[DD-r2SCAN] low quartz (SiO₂), interstitial Si (Siᵢ), net spin 0 μB at charge +2 and 1 μB at charge +1, in a metastable form at charge +2 (remark: one vibration describes it poorly; such values missed their lab check): Huang–Rhys factor on the q = +2 potential energy surface, starting from the q = +1 structure = 70, effective vibrational energy ħΩ of the charge +2 state along the +2/+1 configuration coordinate = 34 meV, Huang–Rhys factor on the q = +1 potential energy surface, starting from the q = +2 structure = 120, effective vibrational energy ħΩ of the charge +1 state along the +2/+1 configuration coordinate = 20 meV, free-to-bound emission linewidth at 0 K (hole capture in charge state +1) = 0.54 eV
[HSE] InGaZnO4 (space group P2/m), Sn on Ga's site next to a vacancy of O, with its cations ordered, on the O site with 1 Ga + 3 In neighbours at a mean 2.15 Å, net spin 0 μB at charge +3 and 1 μB at charge +2, in a metastable form at charge +2 (remark: one charge is never the lowest (negative U); the pair isn't bound at some charges; one vibration describes it poorly; from an extrapolated curve; such values missed their lab check): Huang–Rhys factor on the q = +2 potential energy surface, starting from the q = +3 structure = 49